Calculated properties

With PET-OMat-S (machine-learned potential), we obtain for NiAg3Al3 (R3m) a c44 of 28.40 GPa, a ν_H of 0.356, a polycrystalline longitudinal sound velocity of 4.452 km/s, a transverse elastic wave velocity in the polycrystal of 2.103 km/s and a Debye temperature from elastic constants of 279.9 K. Calculations on Ba4Pd (Pm-3m) with MACE-MPA-0 (machine-learned potential) yield a volume per atom of 54 Å3/atom. With SG4, we obtain for MgCdZn5O7 (R3m) a hole eff. mass (directional harmonic avg.) of 0.462 m_e. Calculations on Nb10Mo (C2/m) (at 8 GPa) with PBEsol yield a mean density of states in a window of roughly ±0.4 eV centred on E_F of 1.216 states/eV per atom.